DFT results

FeSeS (Pmn2_1) (300 K) was studied in r²SCAN, where its lattice heat conductivity equals 29 W m-1 K-1, its lattice thermal conductivity κl in the absence of isotopic disorder equals 32 W m-1 K-1, its phonon thermal conductivity for a grain size of 100 nm equals 17 W m-1 K-1, its lattice thermal diffusivity equals 12 mm²/s, its CV per unit volume equals 2.40 MJ/(m³ K) and its specific-heat-weighted anharmonic phonon linewidth in percent of frequency equals 0.24.